First-principles data

Calculations on Fd-3m MgCu2(110) on Pna21 BeSiN2(010) with r2SCAN+rVV10 with HSE06 band edges (remark: this method failed a lab check: a barrier's change between two metals on one substrate) yield an electron barrier of 3.49 eV and a hole barrier of 3.01 eV. Calculations on a film of Cu₁₅Si₄(100) on BaS(100) with r2SCAN+rVV10 with HSE06 band edges (remark: this method failed a lab check: a barrier's change between two metals on one substrate) yield an electron barrier of 0.67 eV and a hole barrier of 2.39 eV.